CaCdO2 in #123, +2.4% equibiaxial strain in (001); GGA-PBE; εzz (z normal to the (001) plane): -1.690 %
Si6CGe5 in #156; GGA-PBEsol; a-axis length: 3.805 Å; c: 18.72 Å; ρ: 3.845 g/cm^3; ⟨dNN⟩: 2.275 Å; distance from silicon to the closest atom in its first coordination shell: 1.899 Å; longest Si–neighbour distance in the first coordination sphere: 2.398 Å
GeSi2O6 in C222; GGA-PBEsol; a-axis length: 5.143 Å; unit cell dimension b: 9.049 Å; c: 5.669 Å; ρ: 2.830 g/cm^3; ⟨dNN⟩: 1.630 Å
RuSi2 in Fm-3m, on the lattice of NiSi2; AM05; electronic density of states near the Fermi level (within about 0.2 eV): 0.616 states/eV per atom; ⟨vF⟩: 6.288 10⁵ m/s
In8PAs7 in #146, uniaxial strain ∥ [1-100]: +1.5%; GGA-PBE; average volume per atom: 26.8 A^3/atom
La2AuAlSe5 in P3m1; LDA (remark: doubtful: it includes the strain energy of another functional's geometry); formation energy from the elements: -1.07 eV per atom
MgSnO3 in #12; GGA-PBEsol; formation energy from the elements: -2.13 eV per atom
GaInAsSb in #160; rev-vdW-DF2; calculated band-gap energy: 0.00 eV
Ba2ZrRuO6 in Fm-3m, at 1.5 GPa; GGA-PBEsol; net magnetic moment μ: 0.20 μB per atom
orthorhombic perovskite BaTiO3, -1.6% equibiaxial strain in (001); GGA-PBEsol; softest optical mode frequency at q = 0 (negative if unstable): 158.5 cm-1; one-third of the trace of the high-frequency dielectric tensor: 6.059; orientationally averaged refractive index in the long-wavelength limit: 2.462 [measured: unstrained BaTiO3 (P4mm): electronic permittivity = 5.4; unstrained BaTiO3 (orthorhombic, Amm2): refractive index = 2.395 (at 589 nm, least principal value)]
CaMg4Sc in #216; GGA-PBEsol; formation energy from the elements: -0.02 eV per atom
PbCuO2 in #129, -0.8% equibiaxial strain in (001); rev-vdW-DF2; average volume per atom: 15.8 A^3/atom
ZnSnO3 in #155; SevenNet-l3i5 (machine-learned potential); softest optical mode frequency at q = 0 (negative if unstable): 80.46 cm-1
GeSiO4 in #166; HSE06@PBE; calculated band-gap energy: 5.62 eV
Ni2InSb in #31, uniaxial strain ∥ [100]: -1%; GGA-PBE; electronic density of states near the Fermi level (within about 0.2 eV): 0.364 states/eV per atom; ΔE vs. the undeformed cell: 0.317 meV atom⁻¹; uniaxial tensile stress (negative in compression): -0.477 GPa
In5PAs2Sb2 in #8, -1.2% equibiaxial strain in (010); r²SCAN; calculated Eg (direct): 0.224 eV